{"formula": "lead tin selenide (PbSnSe2)", "sg": "R-3m", "case": "(11-20) surface plane, film 17.3 angstroms in thickness", "xc": "PBE", "EA [eV]": 3.9}
{"formula": "Al2NP(11-20) slab", "sg": "P3m1", "case": "film 6.9 angstroms in thickness", "xc": "LDA", "EA [eV]": 3.9}
{"formula": "zircon-type thorium(IV) silicate(1 1 0) slab", "case": "film 7.6 angstroms in thickness", "xc": "PBEsol", "EA [eV]": 2.9}
{"formula": "indium scandium nitride (InScN2)", "sg": "Pna2_1", "case": "(0 1 0) surface plane, film 7.0 angstroms in thickness", "xc": "RPBE", "EA [eV]": 2.3}
{"formula": "plumbous fluoride(1 1 1) slab", "sg": "Fm-3m", "case": "film 6.8 angstroms in thickness", "xc": "HSE06@PBE", "EA [eV]": 1.8}
{"formula": "zincblende mercury(II) selenide(1 1 0) slab", "case": "film 13.0 angstroms in thickness", "xc": "PBEsol", "EA [eV]": 5.0}
{"formula": "In2GaAl2P5", "sg": "Cm", "case": "(010) surface, 6.0 Å film", "xc": "PBEsol", "EA [eV]": 4.9}
{"formula": "Ga3SeS2", "sg": "C2/m", "case": "sheet, 1 layer", "xc": "PBE+D3(BJ)", "EA [eV]": 3.9}